Calculated properties

With r2SCAN, we obtain for an O atom (bonded to 2 In and 2 Zn; 3.13 Å from the defect) at an O vacancy (charge 0; the missing O was bonded to 1 In, 1 Ga and 1 Zn; nearest metals Ga at 1.6 Å, Zn at 1.7 Å, In at 2.3 Å, In at 3.0 Å and Zn at 3.1 Å) in non-crystalline In–Ga–Zn oxide with [In]:[Ga]:[Zn] = 4:2:3 (remark: not checked against measurements; a learned potential made the glass; with the core hole its sign may differ) an initial-state O 1s binding-energy shift (relative to its element's mean in the defect-free film) of 0.56 eV and an initial-state O 1s binding-energy shift (relative to the same atom without the defect) of 0.20 eV. Calculations on an O atom (bonded to 3 Ga; 3.67 Å from the defect) at an O vacancy holding one H (charge +1; as H on metal; the missing O was bonded to 1 In and 2 Ga; nearest metals Ga at 1.9 Å, Ga at 2.1 Å, In at 2.3 Å, Zn at 2.8 Å and Zn at 3.1 Å) in InGaZnO₄ in the amorphous phase with r2SCAN (remark: not checked against measurements; a learned potential made the glass; includes a lasting rearrangement of the glass; without the cell's charged background, about 0.2 eV higher per unit of positive charge; with the core hole its sign may differ) yield an initial-state O 1s binding-energy shift (relative to its element's mean in the defect-free film) of -0.20 eV and an initial-state O 1s binding-energy shift (relative to the same atom without the defect) of -0.28 eV. Calculations on an O atom (bonded to 1 In and 2 Ga; to 1 In, 2 Ga and 1 Zn without the defect; 3.82 Å from the defect) at an O vacancy (charge +2; the missing O was bonded to 1 In and 2 Ga; nearest metals In at 2.2 Å, Ga at 2.2 Å, Ga at 2.3 Å, In at 3.4 Å and Zn at 3.4 Å) in non-crystalline In–Ga–Zn oxide with [In]:[Ga]:[Zn] = 2:3:1 with r2SCAN (remark: not checked against measurements; a learned potential made the glass; without the cell's charged background, about 0.2 eV higher per unit of positive charge; with the core hole its sign may differ) yield an initial-state O 1s binding-energy shift (relative to its element's mean in the defect-free film) of 0.38 eV and an initial-state O 1s binding-energy shift (relative to the same atom without the defect) of 0.19 eV. Calculations on an O atom (bonded to 4 Zn; 3.19 Å from the defect) at interstitial H (charge -1; as H on metal; nearest metals Zn at 1.7 Å, Zn at 1.7 Å, Zn at 2.6 Å, Zn at 2.6 Å and Zn at 2.7 Å) in amorphous indium zinc oxide with an atomic In:Zn ratio of 1:3 with r2SCAN (remark: not checked against measurements; a learned potential made the glass; usually not the lowest form at this charge; without the cell's charged background, about 0.2 eV higher per unit of positive charge; with the core hole its sign may differ) yield an initial-state O 1s binding-energy shift (relative to its element's mean in the defect-free film) of -0.05 eV and an initial-state O 1s binding-energy shift (relative to the same atom without the defect) of 0.18 eV. With r2SCAN, we obtain for an O atom (bonded to 3 In and 1 Ga; 3.48 Å from the defect) at an O vacancy holding two H (charge +2; as one H on metal and a hydroxyl; the missing O was bonded to 1 In and 2 Ga; nearest metals Ga at 1.7 Å, Ga at 2.2 Å, In at 2.4 Å, In at 3.2 Å and Ga at 3.4 Å) in amorphous In-Ga oxide (In:Ga = 3:1) (remark: not checked against measurements; a learned potential made the glass; includes a lasting rearrangement of the glass; without the cell's charged background, about 0.2 eV higher per unit of positive charge; with the core hole its sign may differ) an initial-state O 1s binding-energy shift (relative to its element's mean in the defect-free film) of 0.57 eV and an initial-state O 1s binding-energy shift (relative to the same atom without the defect) of 0.12 eV. With r2SCAN, we obtain for an O atom (bonded to 3 In and 1 Zn; 3.90 Å from the defect) at an O vacancy (charge +2; the missing O was bonded to 2 In and 2 Zn; nearest metals Zn at 1.9 Å, In at 2.2 Å, In at 2.3 Å, Zn at 2.5 Å and In at 3.6 Å) in non-crystalline In–Ga–Zn oxide with [In]:[Ga]:[Zn] = 3:1:2 (remark: not checked against measurements; a learned potential made the glass; without the cell's charged background, about 0.2 eV higher per unit of positive charge; with the core hole its sign may differ) an initial-state O 1s binding-energy shift (relative to its element's mean in the defect-free film) of 0.25 eV and an initial-state O 1s binding-energy shift (relative to the same atom without the defect) of 0.19 eV. Calculations on an O atom (bonded to 3 In and 1 Zn; 3.74 Å from the defect) at an O vacancy holding one H (charge +1; as H on metal; the missing O was bonded to 3 In; nearest metals In at 2.1 Å, In at 2.3 Å, In at 2.6 Å, In at 2.9 Å and In at 3.3 Å) in non-crystalline In–Ga–Zn oxide with [In]:[Ga]:[Zn] = 5:1:6 with r2SCAN (remark: not checked against measurements; a learned potential made the glass; without the cell's charged background, about 0.2 eV higher per unit of positive charge; with the core hole its sign may differ) yield an initial-state O 1s binding-energy shift (relative to its element's mean in the defect-free film) of 0.78 eV and an initial-state O 1s binding-energy shift (relative to the same atom without the defect) of 0.04 eV. Calculations on an O atom (bonded to 2 Ga and 1 Zn; 3.55 Å from the defect) at interstitial H (charge -1; as a hydroxyl; nearest metals Ga at 2.4 Å, Zn at 2.6 Å, In at 2.7 Å, Ga at 2.8 Å and In at 2.9 Å) in amorphous In-Ga-Zn oxide (In:Ga:Zn = 3:2:1) with r2SCAN (remark: not checked against measurements; a learned potential made the glass; it may ionize in a larger cell; metals trap two of the electrons, and in HSE06 such forms are almost never as stable as charge +1; without the cell's charged background, about 0.2 eV higher per unit of positive charge; with the core hole its sign may differ) yield an initial-state O 1s binding-energy shift (relative to its element's mean in the defect-free film) of -0.24 eV and an initial-state O 1s binding-energy shift (relative to the same atom without the defect) of 0.13 eV. With r2SCAN, we obtain for an O atom (bonded to 1 In and 3 Zn; 3.11 Å from the defect) at an O vacancy holding one H (charge +1; as H on metal; the missing O was bonded to 1 In and 3 Zn; nearest metals Zn at 1.9 Å, Zn at 2.0 Å, In at 2.4 Å, Zn at 2.8 Å and Zn at 3.1 Å) in amorphous indium zinc oxide with an atomic In:Zn ratio of 1:5 (remark: not checked against measurements; a learned potential made the glass; without the cell's charged background, about 0.2 eV higher per unit of positive charge; with the core hole its sign may differ) an initial-state O 1s binding-energy shift (relative to its element's mean in the defect-free film) of 0.53 eV and an initial-state O 1s binding-energy shift (relative to the same atom without the defect) of 0.02 eV.